r²SCAN predicts that Ir₆MnRe in P4/mmm, No. 123 has a DOS(EF) of 0.61 per eV per atom.